First-principles data

* a-SiO2 with 4.1 surface OH sites per nm², band of the Hf-Cl stretch of Cl bonded to Hf (mixed with the torsion of OH bonded to Si; 2 modes per cell) at the reacting site after the step O-H* + HfCl4 → O-HfCl3* + HCl, 1.5 nm² cell: r²SCAN+rVV10 (remark: one small patch, and a learned potential made the glass; the product may have lower forms) average length of the stretching bonds 2.307 Å, bond-projected interatomic force constant in Cartesian coordinates 15.9 eV/Å²